First-principles data

Task: estimate the r2SCAN+rVV10 result for the band of the antisymmetric Hf-O stretch of O bonded to two Al and Hf (mixed with the skeletal bend at Al bonded to six O; the higher in wavenumber of 2 such; one mode per cell) at the reacting site after the step O-H* + (O)2HfCl2* → (O)3HfCl* + HCl (earlier: HfCl4 binds at O-H and loses Cl as HCl, then the grafted group loses Cl as HCl to another O-H) on hydroxyl-covered (0001) face of alpha-Al₂O₃ with 15.3 bridged OH groups/nm² (1.4 nm² cell) (remark: not checked against measurements; the product may have lower forms; less sure, as it couples to atoms that were held).
Answer: infrared intensity (per cell, field normal to the surface) 16 km/mol

Task: estimate the PBEsol result for the band of the rock of CH3 bonded to Si (mixed with the antisymmetric Si-C stretch of CH3 bonded to Si; the 2nd highest in wavenumber of 3 such; 2 modes per cell) at the reacting site before the step O-SiMe3* + SiCl4 → O-SiCl3* + SiMe3Cl (earlier: SiMe3(NMe2) binds at O-H and loses NMe2 as HNMe2) on α-cristobalite SiO₂(101) with a single-silanol density of 4.9 nm⁻² (1.6 nm² cell) (remark: not checked against measurements; rough, from few k-points).
Answer: infrared intensity (per cell, summed over both in-plane directions) 86 km/mol

Task: estimate the r2SCAN+rVV10 result for the band of the antisymmetric Mo-O stretch of O bonded to Mo (one mode per cell) at the reacting site before the step O-MoO2Cl* + H2O → O-MoO2(OH)* + HCl (earlier: MoO2Cl2 binds at O-H and loses Cl as HCl) on amorphous InGaZnO4 with 6.9 OH per nm² (1.2 nm² cell) (remark: not checked against measurements; one small patch, and a learned potential made the glass).
Answer: infrared intensity (per cell, field normal to the surface) 38 km/mol

Q: What does PBEsol give for the band of the rock of CH3 bonded to N (mixed with the antisymmetric N-C stretch of CH3 bonded to N; the 3rd highest in wavenumber of 3 such; one mode per cell) at the reacting site after the step SiMe3(NMe2) → SiMe3* + NMe2* on bare (0001) surface of β-Si₃N₄ (1.5 nm² cell) (remark: not checked against measurements; the product may have lower forms; rough, from few k-points)?
A: The infrared intensity (per cell, summed over both in-plane directions) is 2.9 km/mol.

Task: estimate the rev-vdW-DF2 result for the band of the umbrella of CH3 bonded to Mo and Si (mixed with the antisymmetric deformation of CH3 bonded to Mo and Si; 3 modes per cell) at the reacting site after the step SiHMe3 → SiMe3* + H* on bare Mo(110) (1.1 nm² cell) (remark: not checked against measurements; the product may have lower forms).
Answer: infrared intensity (per cell, field normal to the surface) 2.3 km/mol

Q: What does rev-vdW-DF2 give for the band of the antisymmetric Mo-O stretch of O bonded to two Hf and Mo (mixed with the symmetric Hf-O stretch of O bonded to two Hf and Mo; the lower in wavenumber of 2 such; one mode per cell) at the reacting site after the step O-H* + O-MoO2Cl* → (O)2MoO2* + HCl (earlier: MoO2Cl2 binds at O-H and loses Cl as HCl) on OH-terminated monoclinic HfO₂(001) (7.6 bridging OH nm⁻²) (1.1 nm² cell) (remark: not checked against measurements; the product may have lower forms; less sure, as it couples to atoms that were held)?
A: The infrared intensity (per cell, field normal to the surface) is 2.8 km/mol.

Q: What does PBEsol give for the band of the umbrella of CH3 bonded to Si (3 modes per cell) at the reacting site after the step SiMe3(NMe2) → SiMe3* + NMe2* on adsorbate-free Cu(111) (0.9 nm² cell) (remark: not checked against measurements; the product may have lower forms)?
A: The infrared intensity (per cell, field normal to the surface) is 1.7 km/mol.

Q: What does rev-vdW-DF2 give for the band of the in-plane vibration of H bonded to three Ru (mixed with the bend of NH bonded to three Ru; 2 modes per cell) at the reacting site after the step NH2* → NH* + H* (earlier: NH2 is adsorbed alone) on adsorbate-free Ru(0001) (1.0 nm² cell) (remark: not checked against measurements; the product may have lower forms)?
A: The infrared intensity (per cell, field normal to the surface) is 0.0 km/mol.

Q: What does PBEsol give for the band of the bend of SiH bonded to three Si (mixed with the wag of NH2 bonded to Si; 2 modes per cell) at the reacting site after the step N-H* + SiMe3(NMe2) → N-SiMe3* + HNMe2 on Si(100)-(2×1), with one NH2 and one H on each dimer, and every NH2 on the same side of the row (1.2 nm² cell) (remark: not checked against measurements; the product may have lower forms; rough, from few k-points)?
A: The infrared intensity (per cell, summed over both in-plane directions) is 480 km/mol.

Task: estimate the rev-vdW-DF2 result for the band of the Zn-C stretch of CH2 bonded to C and Zn (one mode per cell) at the reacting site before the step ZnEt* → Zn* + Et* (earlier: ZnEt2 dissociates at its bond to Et) on adsorbate-free Ir(111) (1.0 nm² cell) (remark: not checked against measurements).
Answer: infrared intensity (per cell, field normal to the surface) 2.0 km/mol

Task: estimate the PBEsol result for the band of the Al-N stretch of NH2 bonded to Al (mixed with the motion of the slab's own bonds; rock of NH2 bonded to Al; 5 modes per cell) at the reacting site after the step N-H* + HfCl4 → N-HfCl3* + HCl on AlN(10-10), with one NH2 on each top Al and one H on each top N (0.9 nm² cell) (remark: not checked against measurements; the product may have lower forms; rough, from few k-points).
Answer: infrared intensity (per cell, summed over both in-plane directions) 190 km/mol

Q: What does rev-vdW-DF2 give for the band of the umbrella of CH3 bonded to Al (one mode per cell) at the reacting site after the step SiMe3* → SiMe2* + Me* (earlier: SiMe3(NMe2) dissociates at its bond to NMe2) on adsorbate-free Al(111) (1.1 nm² cell) (remark: not checked against measurements; the product may have lower forms)?
A: The infrared intensity (per cell, field normal to the surface) is 2.4 km/mol.

Q: What does rev-vdW-DF2 give for the band of the Ga-N stretch of NH2 bonded to Ga (mixed with the antisymmetric Ga-N stretch of NH bonded to three Ga; 6 modes per cell) on GaN(10-10) with 1 ML NH₂ atop surface Ga and 1 ML H atop surface N (one per site) (1.0 nm² cell) (remark: not checked against measurements)?
A: The infrared intensity (per cell, field normal to the surface) is 86 km/mol.